DFT results

* sodium cadmium arsenide (NaCd$_{4}$As$_{3}$) in R-3m, Mg at the Cd position (3-fold site), 1 in 16: r2SCAN+SOC (remark: doubtful: it includes the strain energy of another functional's geometry) substitution energy -1.03 eV
* LaIr3Pt2 in P6/mmm, neutral Ir-on-Pt antisite, 36-atom cell: rev-vdW-DF2 density of states within about 0.4 eV of the Fermi level 0.876 states/eV per atom
* plumboselite (Pb$_{3}$SeO$_{5}$), two-dimensional structure, 1 layer: r2SCAN+rVV10 electron affinity 2.18 eV
* rubidium hexaiodopalladate(101) surface in #87, 19.0 Å film: DFT-r2SCAN surface energy 0.09 J/m²